DFT results

Compound & Symmetry & System & observed & Method & Remark & Result \\
\hline
rhombohedral C1 N3 Zr6 & R3, No. 146 & under uniaxial strain of +2.25% in the [0001] direction & - & r2SCAN meta-GGA & - & average volume per atom 15 A^3/atom \\
hexagonal Co3 Mo2 Si1 & P6₃/mmc, No. 194 & - & - & DFT (PBE) & - & average volume per atom 12 A^3/atom \\
GeSiO4 & Cm & Cm order with 25% unlike pairs & - & DFT-LDA & doubtful: it includes the strain energy of another functional's geometry & E_rel (reference: Cm ordering, 75% unlike pairs) -2.740 meV atom⁻¹ \\
orthorhombic Co1 Mn1 Ni1 Pd1 & Pmm2, No. 25 & - & - & DFT (PBEsol) & - & unit-cell edge length a 2.630 angstrom; lattice constant b 3.562 angstrom; c-axis length 5.199 angstrom; density 9.512 g/cm³; average nearest-neighbor distance 2.460 angstrom; shortest Mn–X distance (X in the first shell) 2.412 angstrom \\
calcite-type magnesium carbonate & - & biaxially strained by -1.5% in the (112̄0) plane & - & DFT (PBE) & - & strain-induced change in total energy 3.392 meV atom⁻¹; average in-plane stress (σ_xx + σ_yy)/2 (tensile > 0) -3.441 GPa \\
tetragonal Ga1 Ge1 S4 Sb1 & I4̄m2, No. 119 & - & - & DFT (PBEsol) & - & formation enthalpy -0.3 eV/atom \\
rock-salt potassium chloride & Fm3̄m, No. 225 & external pressure of 8 GPa & KCl (rock-salt, Fm-3m) at ambient pressure: band gap 8.5 eV (approximate) & optB88-vdW & - & theoretical energy gap 6.2 eV \\
As1 Sc1 Se2 Te1 & - & sheet & - & DFT (PBEsol) & doubtful & E_vac − E_CBM 4.3 eV \\
rhombohedral Te3 V2 & R3̄, No. 148 & biaxially strained by +1% in the (0001) plane & - & DFT-LDA & - & theoretical energy gap 0.0 eV \\
Ge3Si3N8 & Pm & +1% uniaxial strain along [001] & - & HSE06@PBE & - & theoretical E_g (direct) 4.693 eV \\
cesium tin(IV) iodide double perovskite & - & biaxially strained by +1.5% in the (001) plane & - & r2SCAN meta-GGA & - & strain-induced change in total energy 0.846 meV atom⁻¹; average in-plane stress (σ_xx + σ_yy)/2 (tensile > 0) 0.185 GPa \\
tetragonal Al1 Co1 Cu2 & P4mm, No. 99 & lattice fixed to that of CoNiCu₂ & - & SCAN & - & total magnetic moment per atom 0.3 μB per atom \\